DFT results

When Mo (Im3̄m) (under [110] uniaxial tensile stress) is calculated with RPBE, the tensile Cauchy stress σ at a strain of 15% is 29.8 GPa, the tensile Cauchy stress σ at a strain of 17.5% is 33.0 GPa and the tensile Cauchy stress σ at a strain of 20% is 35.3 GPa.
When one He atom in AlN (amorphous) (at the minimum-energy site of one simulation cell, centre 2.09 Å from the closest atom of the guest-free glass, closest contact He···Al = 2.13 Å) is calculated with r2SCAN+rVV10 (remark: not checked against measurements; a learned potential made the glass), the insertion energy (from the gas phase, negative when bound) is 0.65 eV and the E_sol(with ZPE) − E_sol(without ZPE) is 0.07 eV.